DFT results

## F3FeNa4O2 in #164
r2SCAN+U results
maximum atomic magnetic moment μ_max: 4.04 μ_B
magnetic polarization J: 0.52 T